Calculated properties

| Crystal | Space group | Case | Theory | Remark | Result |
|---|---|---|---|---|---|
| MoSb | #194 | - | SevenNet-l3i5 (machine-learned potential) | doubtful: it relaxed to a cell whose proportions differ from the given one's by over 8% | volume 21.7 Å³ per atom |
| Zr2S2SeTe | - | 2D sheet, cell parameters taken from Mo2S2SeTe | LDA | - | calculated band gap 0.00 eV |
| AuBr | #225 | - | HSE06 | - | calculated band gap 0.00 eV |
| NiCoIn | #194 | 12 GPa | MACE-MPA-0 (machine-learned potential) | - | volume 13.1 Å³ per atom |
| WO3 | #63 | - | r²SCAN | without LO-TO splitting | highest zone-center phonon frequency 1008 cm⁻¹ |
| Ta2VC3 | #139 | +1.5% biaxial (001) strain at constant perpendicular cell length | PBEsol | - | calculated band gap 0.00 eV |
| PdNi3Si8 | #65 | - | SCAN | doubtful: it includes the strain energy of another functional's geometry | formation energy -0.29 eV per atom |
| Bi8S9 | #166 | - | r2SCAN+D3(BJ) | - | volume 27.1 Å³ per atom |